Relaxed structures from a DFT study of Cl on S's site next to interstitial H in ZnS (F-43m)

They can include metastable forms, forms that only their symmetry keeps from distorting, and reference structures, such as a clean host or a free molecule. Many lattices were held, and may come from another functional. Learned potentials proposed many of the starting structures, and made any amorphous part.

A supercell with the defect (1 Cl, 1 H, 31 S and 32 Zn atoms), relaxed in r2SCAN:
65
Lattice="0 10.7803 0 -10.7803 0 0 0 0 10.7803" pbc="T T T"
Zn -2.694 8.136 0.002
Zn -2.518 2.426 0.174
S -9.337 1.282 1.299
H -1.328 2.068 1.329
S -6.737 4.058 1.346
S -4.095 6.815 1.327
S -6.734 9.432 1.345
S -1.346 9.473 1.346
S -4.13 1.289 1.396
Cl -1.353 4.644 1.352
S -9.378 6.813 1.364
Zn -0.173 2.424 2.519
Zn -5.417 2.705 2.7
Zn -8.138 5.342 2.702
Zn -5.449 8.09 2.719
Zn -0.002 8.136 2.694
Zn -8.047 10.772 2.712
Zn -2.739 10.762 2.739
Zn -2.859 5.65 2.858
S -9.558 3.948 3.915
S -4.033 4.058 4.033
S -6.767 6.698 4.043
S -1.396 1.289 4.13
S -6.738 1.364 4.06
S -1.327 6.815 4.095
S -9.415 9.448 4.056
S -4.077 9.399 4.077
Zn -8.138 2.726 5.338
Zn -10.776 5.341 5.338
Zn -5.404 0.006 5.404
Zn -2.699 2.705 5.417
Zn -5.408 5.378 5.408
Zn -8.087 8.071 5.391
Zn -2.719 8.09 5.449
Zn -10.764 10.775 5.425
S -9.413 1.364 6.732
S -4.06 1.364 6.738
S -6.739 4.017 6.739
S -1.346 4.057 6.737
S -9.43 6.697 6.706
S -6.736 9.418 6.736
S -1.346 9.432 6.735
S -4.043 6.698 6.767
Zn -10.756 8.09 8.029
Zn -2.712 10.773 8.047
Zn -8.073 0.006 8.074
Zn -10.779 2.701 8.061
Zn -5.338 2.726 8.138
Zn -2.702 5.342 8.138
Zn -8.075 5.377 8.075
Zn -5.391 8.071 8.087
S -1.299 1.282 9.338
S -6.732 1.364 9.412
S -9.444 4.054 9.444
S -6.706 6.697 9.43
S -1.364 6.813 9.378
S -9.395 9.399 9.395
S -4.055 9.449 9.415
S -3.915 3.948 9.558
Zn -10.626 5.642 10.626
Zn -10.739 10.761 10.739
Zn -8.06 2.701 10.779
Zn -5.338 5.342 10.776
Zn -8.028 8.089 10.757
Zn -5.425 10.775 10.764

A supercell with the defect (1 Cl, 1 H, 31 S and 32 Zn atoms), relaxed in HSE06:
65
Lattice="0 10.7803 0 -10.7803 0 0 0 0 10.7803" pbc="T T T"
Zn -2.691 8.134 0.003
Zn -2.523 2.432 0.17
S -9.337 1.284 1.301
H -1.329 2.062 1.329
S -6.737 4.06 1.347
S -4.097 6.815 1.327
S -6.735 9.433 1.345
S -1.346 9.473 1.346
S -4.131 1.291 1.395
Cl -1.353 4.64 1.352
S -9.377 6.812 1.364
Zn -0.169 2.432 2.523
Zn -5.415 2.708 2.7
Zn -8.138 5.344 2.703
Zn -5.45 8.093 2.72
Zn -0.003 8.134 2.691
Zn -8.049 10.771 2.714
Zn -2.734 10.766 2.734
Zn -2.858 5.65 2.858
S -9.56 3.948 3.914
S -4.034 4.058 4.034
S -6.766 6.695 4.044
S -1.395 1.29 4.131
S -6.739 1.364 4.059
S -1.327 6.815 4.097
S -9.415 9.444 4.056
S -4.076 9.401 4.076
Zn -8.14 2.722 5.336
Zn -10.775 5.343 5.338
Zn -5.405 0.007 5.405
Zn -2.7 2.708 5.415
Zn -5.41 5.374 5.41
Zn -8.086 8.067 5.392
Zn -2.72 8.093 5.45
Zn -10.762 10.774 5.42
S -9.414 1.363 6.732
S -4.059 1.364 6.739
S -6.739 4.009 6.738
S -1.347 4.059 6.737
S -9.43 6.694 6.709
S -6.737 9.416 6.737
S -1.345 9.433 6.735
S -4.044 6.695 6.766
Zn -10.754 8.093 8.028
Zn -2.714 10.771 8.05
Zn -8.071 0.008 8.071
Zn -10.779 2.704 8.06
Zn -5.336 2.722 8.139
Zn -2.703 5.344 8.138
Zn -8.071 5.371 8.071
Zn -5.392 8.067 8.086
S -1.301 1.284 9.337
S -6.732 1.363 9.414
S -9.443 4.052 9.443
S -6.708 6.694 9.43
S -1.364 6.812 9.377
S -9.397 9.402 9.397
S -4.056 9.444 9.415
S -3.914 3.948 9.56
Zn -10.625 5.64 10.624
Zn -10.743 10.768 10.743
Zn -8.06 2.704 10.779
Zn -5.338 5.344 10.775
Zn -8.028 8.093 10.755
Zn -5.42 10.774 10.762

A supercell with the defect (1 Cl, 1 H, 31 S and 32 Zn atoms), relaxed in PBEsol:
65
Lattice="0 10.7803 0 -10.7803 0 0 0 0 10.7803" pbc="T T T"
Zn -2.692 8.133 0.002
Zn -2.53 2.427 0.162
S -9.339 1.28 1.3
H -1.319 2.081 1.32
S -6.737 4.057 1.346
S -4.097 6.816 1.327
S -6.734 9.432 1.345
S -1.346 9.472 1.346
S -4.128 1.29 1.397
Cl -1.355 4.648 1.354
S -9.376 6.812 1.364
Zn -0.161 2.426 2.53
Zn -5.415 2.708 2.702
Zn -8.136 5.344 2.704
Zn -5.449 8.091 2.72
Zn -0.002 8.133 2.693
Zn -8.048 10.769 2.711
Zn -2.736 10.761 2.736
Zn -2.858 5.654 2.858
S -9.554 3.949 3.919
S -4.036 4.062 4.037
S -6.766 6.7 4.044
S -1.397 1.289 4.128
S -6.738 1.362 4.058
S -1.326 6.816 4.097
S -9.415 9.446 4.055
S -4.076 9.402 4.076
Zn -8.137 2.72 5.34
Zn -10.776 5.343 5.341
Zn -5.405 0.006 5.405
Zn -2.702 2.707 5.415
Zn -5.411 5.378 5.411
Zn -8.088 8.069 5.392
Zn -2.72 8.091 5.448
Zn -10.765 10.773 5.422
S -9.415 1.362 6.732
S -4.057 1.362 6.738
S -6.739 4.013 6.739
S -1.346 4.057 6.737
S -9.429 6.697 6.708
S -6.736 9.417 6.736
S -1.345 9.431 6.734
S -4.044 6.7 6.766
Zn -10.755 8.091 8.03
Zn -2.711 10.769 8.048
Zn -8.072 0.007 8.072
Zn -10.779 2.702 8.062
Zn -5.339 2.72 8.137
Zn -2.704 5.344 8.136
Zn -8.072 5.374 8.072
Zn -5.392 8.069 8.088
S -1.3 1.28 9.339
S -6.732 1.362 9.414
S -9.441 4.054 9.442
S -6.708 6.697 9.429
S -1.364 6.812 9.376
S -9.395 9.402 9.396
S -4.055 9.446 9.415
S -3.919 3.949 9.554
Zn -10.628 5.64 10.628
Zn -10.742 10.761 10.742
Zn -8.062 2.702 10.779
Zn -5.341 5.343 10.776
Zn -8.03 8.091 10.755
Zn -5.422 10.773 10.765

A supercell with the defect (1 Cl, 1 H, 31 S and 32 Zn atoms), relaxed in RPBE:
65
Lattice="0 10.7803 0 -10.7803 0 0 0 0 10.7803" pbc="T T T"
Zn -8.058 2.704 0
Zn -2.689 8.139 0.005
Zn -2.519 2.438 0.173
S -9.335 1.285 1.3
H -1.324 2.045 1.324
S -6.737 4.063 1.346
S -4.098 6.82 1.323
S -6.734 9.434 1.345
S -1.346 9.48 1.346
S -4.132 1.293 1.396
Cl -1.354 4.636 1.353
S -9.376 6.816 1.367
Zn -0.173 2.438 2.519
Zn -5.418 2.71 2.7
Zn -8.144 5.341 2.705
Zn -5.455 8.09 2.723
Zn -0.005 8.139 2.69
Zn -8.048 10.771 2.715
Zn -2.74 10.766 2.739
Zn -2.866 5.659 2.866
S -9.567 3.942 3.907
S -4.033 4.056 4.034
S -6.769 6.692 4.045
S -1.396 1.293 4.132
S -6.738 1.366 4.061
S -1.323 6.819 4.098
S -9.414 9.446 4.056
S -4.078 9.399 4.078
Zn -8.143 2.727 5.333
Zn -10.775 5.34 5.334
Zn -5.406 0.007 5.406
Zn -2.7 2.71 5.418
Zn -5.41 5.371 5.41
Zn -8.087 8.066 5.393
Zn -10.761 10.775 5.421
Zn -2.723 8.09 5.455
S -9.412 1.365 6.731
S -4.06 1.365 6.739
S -6.739 4.006 6.739
S -1.346 4.063 6.737
S -9.429 6.689 6.706
S -6.736 9.415 6.737
S -1.345 9.434 6.734
S -4.045 6.692 6.769
Zn -10.752 8.09 8.024
Zn -2.715 10.771 8.048
Zn -8.071 0.008 8.071
Zn -5.332 2.727 8.143
Zn 0 2.704 8.058
Zn -2.705 5.341 8.144
Zn -8.072 5.368 8.073
Zn -5.392 8.066 8.087
S -1.3 1.285 9.335
S -6.731 1.365 9.412
S -9.444 4.048 9.444
S -6.705 6.69 9.429
S -1.367 6.816 9.376
S -9.394 9.399 9.394
S -4.056 9.446 9.414
S -3.907 3.942 9.567
Zn -10.618 5.646 10.618
Zn -10.738 10.766 10.738
Zn -5.334 5.34 10.775
Zn -8.023 8.09 10.752
Zn -5.421 10.775 10.761
